Calculated properties

With r²SCAN+D4, we obtain for AlTeBr₇ in P2₁3 a ν_NQR(⁷⁹Br) of 233.1 MHz.

Calculations on N₂BrCl in Pmma with r²SCAN+D4 yield a ν_NQR(⁷⁹Br) of 483.06 MHz.

With r²SCAN+D4, we obtain for GaTeBr₃Cl₄ in P2₁3 a ν_NQR(⁷⁹Br) of 238.4 MHz.

With r²SCAN+D4, we obtain for NBrCl₂ in Pmm2 a ν_NQR(⁷⁹Br) of 474.96 MHz.

With r²SCAN+D4, we obtain for Si₂OBr₆ in R3̄ a ν_NQR(⁷⁹Br) of 179.7 MHz.